DFT results

[r2SCAN meta-GGA] tetragonal YNpSb2(110) in P4/mmm, 6.1 Å thick layer: surface energy σ = 0.6 J m-2
[r²SCAN+D4] Ga3AlN2P2 in P1, neutral P vacancy (site 4 of 4), 32-atom cell, from the pure elements: E_f = 2.7 eV
[r2SCAN meta-GGA] cubic ScZrIrAg in F-43m, V_Zr^0 defect, 32 atoms per supercell: DOS near E_F (about ±0.4 eV) = 0.691 states/eV per atom
[HSE06 hybrid DFT] trigonal FrAgSnF6 in P312: G_H = 6.31 GPa, Young's modulus (Voigt–Reuss–Hill average) = 17.02 GPa, elastic modulus C11 = 34.16 GPa, elastic modulus C12 = 23.50 GPa, elastic modulus C13 = 11.79 GPa, elastic modulus C33 = 19.92 GPa
[HSE06 hybrid DFT] rhombohedral K3YCl6 in R-3: computed maximum gap around the Fermi energy = 6.732 eV, computed electronic gap between occupied and empty levels = 6.732 eV
[DFT (PBEsol)] hexagonal NbCu2(11-20) in P6/mmm, 10.6 Å thick layer: work function = 4.9 eV
[r2SCAN meta-GGA] monoclinic Zr2FeSi2 in C2/m, C_i^0 defect, 30 atoms per supercell: DOS near E_F (about ±0.4 eV) = 0.532 states/eV per atom
[r2SCAN meta-GGA] MgPbSe2 in C2/m: computed maximum gap around the Fermi energy = 1.074 eV, computed electronic gap between occupied and empty levels = 1.074 eV